{"compound": "rhombohedral Ru2Cu3", "space_group": "R-3m, no. 166", "system": "-1.5% biaxial strain in the (0001) plane, other dimensions held", "method": "GGA-PBEsol", "density of states within about 0.2 eV of the Fermi level [states/eV per atom]": 0.754, "energy relative to the unstrained cell [meV/atom]": 10.45, "mean in-plane stress, positive in tension [GPa]": -9.048}
{"compound": "monoclinic SnGeSb2Te5", "space_group": "Cm, no. 8", "system": "-1% biaxial strain in the (010) plane", "method": "PET-OMat-S (machine-learned potential)", "volume [Å³ per atom]": 32.9}
{"compound": "GeSSe", "system": "sheet, on the lattice of SnSSe", "method": "GGA-PBEsol", "hole mass (harmonic mean over directions) [m_e]": 0.416}
{"compound": "rhombohedral TiVO3", "space_group": "R3c, no. 161", "system": "+1% biaxial strain in the (10-10) plane", "method": "GGA-PBE", "largest spin moment on one atom [μB]": 1.825, "energy relative to the unstrained cell [meV/atom]": 1.802, "mean in-plane stress, positive in tension [GPa]": 3.067}